DFT results

| Compound | Symmetry | Theory | Electron effective mass [m_e] |
|---|---|---|---|
| Ag2 O4 Rb2 Th1 | C2/m, #12 | r2SCAN | 0.61 |
| BeCd2Se3 | P3m1 | LDA (VWN) | 0.09 |
| Ag1 In2 Na1 Se3 Te1 | P1, #1 | r2SCAN | 0.14 |
| B2 Ba1 S6 Si1 | P1, #1 | optB86b-vdW | 0.53 |